First-principles data

NiTe5 in Cmmm, orthorhombic, pressure: 1.5 GPa; r2SCAN+rVV10; lattice parameter along the a axis: 3.899 Å; lattice parameter b: 14.47 Å; c-axis lattice parameter: 5.916 Å; crystallographic density D_x: 6.930 g cm⁻³; average nearest-neighbor distance ⟨d_NN⟩: 2.780 Å; ⟨d⟩ from the Ni site to its 6 NNs: 2.715 Å
InAl3P3Bi in P3m1, trigonal, pressure: 4.5 GPa; r²SCAN; lattice parameter along the a axis: 4.000 Å; c-axis lattice parameter: 13.28 Å; crystallographic density D_x: 4.491 g cm⁻³; average nearest-neighbor distance ⟨d_NN⟩: 2.403 Å; shortest Bi–neighbor distance in the first coordination shell: 2.588 Å; distance from bismuth to the furthest atom in its first coordination sphere: 2.665 Å
Sc2HfNbO in P4/mmm, tetragonal; r²SCAN; lattice parameter along the a axis: 4.360 Å; crystallographic density D_x: 7.253 g cm⁻³; average nearest-neighbor distance ⟨d_NN⟩: 2.379 Å
STe2 in Fmmm; r2SCAN+D3(BJ) (remark: doubtful: the k-mesh, or the interpolation on it, may be too coarse); lattice parameter along the a axis: 6.111 Å; lattice parameter b: 6.296 Å; c-axis lattice parameter: 9.122 Å